DFT results

We ran r²SCAN on Sc3Hf2B4N3 [P6_3mc] and found that its bulk modulus B is 230 GPa.

We ran HSE on Mo3SClF23 [I4mm] and found that its calculated band-gap energy is 4.0 eV.

When Cu2Ti5O12 [P2_1/c] is calculated with r2SCAN+U+rVV10, the shear modulus is 93 GPa and the Young's modulus (Y) is 243 GPa.

When a ScTiN2(100) slab [I4_1/amd] is calculated with r²SCAN, the E_vac − EF is 2.4 eV.

When a Ta3Pt2(110) slab [I4/mmm] is calculated with r²SCAN, the E_vac − EF is 4.8 eV.

When monoclinic Nb12WO33 is calculated with HSE, the calculated direct gap Eg^dir is 3.58 eV and the calculated band gap with SOC is 3.44 eV.

We ran r²SCAN on the (10-10) surface of Be4Se3S [P3m1] and found that its γ_surf is 0.5 J/m².

We ran r²SCAN on Cu2ZnSnSeS3 [P1] and found that its bulk modulus B is 74 GPa.

We ran r2SCAN+rVV10 on a TlBi4S7(0001) slab [P-3m1] and found that its γ_surf is 0.1 J/m².

When BiHgO2Cl [C2/m] is calculated with HSE, the calculated direct gap Eg^dir is 3.41 eV.

When Al3TaO7 [P-1] is calculated with HSE, the calculated band-gap energy is 5.2 eV.

We ran r²SCAN on CsRh4Al2Si2 [P4/mmm] and found that its volume is 19 Å³/atom.